First-principles data

According to LAK on r2SCAN geometries, a Zn atom (bonded to 4 O at 1.93 to 2.04 Å) in amorphous In-Zn oxide (In:Zn = 1:3) (defect-free, quenched sample 7) (remark: such values missed their lab check; a learned potential made the glass) has a ⁶⁷Zn quadrupolar coupling constant C_Q of 17.3 MHz.